Simulation summary

According to r²SCAN, Li2Ni12P7 (space group P-6) has a resistivity times mean free path along worst axis of 26.6 ×10⁻¹⁶ Ω m².

At the r²SCAN level, LaAgZn2Al (space group Imm2) shows a resistivity times mean free path along worst axis of 13.3 ×10⁻¹⁶ Ω m².

At the r²SCAN level, Zr2Co2Zn3 (space group C2/m) shows a resistivity times mean free path along worst axis of 27.8 ×10⁻¹⁶ Ω m².

According to r²SCAN, Ca3IrZn3 (space group C2/m) has a resistivity times mean free path along worst axis of 34.2 ×10⁻¹⁶ Ω m².

At the r²SCAN level, Hf2Zr3Fe2 (space group C2/m) shows a resistivity times mean free path along worst axis of 27.9 ×10⁻¹⁶ Ω m².

According to r²SCAN, AgSe2 (space group Pnnm) has a resistivity times mean free path along worst axis of 18.2 ×10⁻¹⁶ Ω m².

At the r²SCAN level, CaMnGe2 (space group P2_1/m) shows a resistivity times mean free path along worst axis of 93.3 ×10⁻¹⁶ Ω m².

According to r²SCAN, Pt14CuIn (space group Amm2) has a resistivity times mean free path along worst axis of 19.1 ×10⁻¹⁶ Ω m².

According to r²SCAN, MgTi2Ni3 (space group P4/mmm) has a resistivity times mean free path along worst axis of 11.6 ×10⁻¹⁶ Ω m².

At the r²SCAN level, Sr3Al8 (space group Immm) shows a resistivity times mean free path along worst axis of 84.6 ×10⁻¹⁶ Ω m².

According to r²SCAN, W2Cr3B4 (space group P2_1/c) has a resistivity times mean free path along worst axis of 20.4 ×10⁻¹⁶ Ω m².

At the r²SCAN level, AgPd2Te3 (space group P-3m1) shows a resistivity times mean free path along worst axis of 129 ×10⁻¹⁶ Ω m².

According to r²SCAN, Ti3IrS6 (space group R-3) has a resistivity times mean free path along worst axis of 32.1 ×10⁻¹⁶ Ω m².

At the r²SCAN level, NiRhBi2 (space group P-3m1) shows a resistivity times mean free path along worst axis of 14.4 ×10⁻¹⁶ Ω m².

According to r²SCAN, HfTi6Bi (space group Amm2) has a resistivity times mean free path along worst axis of 38.2 ×10⁻¹⁶ Ω m².

According to r²SCAN, Cu3NiS4 (space group I-42m) has a resistivity times mean free path along worst axis of 15.0 ×10⁻¹⁶ Ω m² and a spin polarisation of current of 57 %.